Simulation summary

[DFT (r2SCAN)] amorphous InGaZnO4, O atom (neighbours In at 2.08 Å (which has 5 O), In at 2.08 Å (5 O), In at 2.18 Å (5 O); 2.66 Å from the defect) at an O vacancy (charge +1; the missing O was bonded to 2 In and 2 Zn; nearest metals Zn at 1.9 Å, In at 2.1 Å, In at 2.4 Å, Ga at 3.0 Å and Zn at 3.4 Å) (remark: not checked against measurements; a learned potential made the glass; it may ionize in a larger cell; this form is never the stable one in HSE06): isotropic ¹⁷O hyperfine constant a_iso = -44.2 MHz, smallest-magnitude principal value of the ¹⁷O hyperfine tensor = -36.4 MHz, ¹⁷O HFC tensor principal value of intermediate magnitude = -36.6 MHz, principal ¹⁷O HFCC (largest in magnitude) = -59.4 MHz